We ran HSE06 on r²SCAN geometries on a Zn atom (bonded to 4 O; 3.25 Å from the defect) at interstitial H (charge +1; as a hydroxyl; nearest metals In at 2.6 Å, In at 2.7 Å, In at 2.8 Å, Zn at 3.0 Å and In at 3.1 Å) in amorphous ternary oxide containing indium and zinc in a mole ratio of 1 to 1 (remark: such values missed their lab check; a learned potential made the glass; the sign means little, as η is near 1) and found that its C_Q(⁶⁷Zn) is -28.3 MHz.
We ran HSE06 on r²SCAN geometries on a Zn atom (bonded to 4 O; 2.29 Å from the defect) at an O vacancy with two H 4.1 and 4.2 Å away (charge 0; as two H on metals; the missing O was bonded to 4 In; the metals nearest to the vacant site are In at 2.3 Å, In at 2.6 Å, In at 2.6 Å, In at 2.8 Å and Zn at 3.0 Å) in amorphous In-Zn oxide (In:Zn = 1:2) (remark: such values missed their lab check; a learned potential made the glass; the sign means little, as η is near 1) and found that its C_Q(⁶⁷Zn) is -24.9 MHz.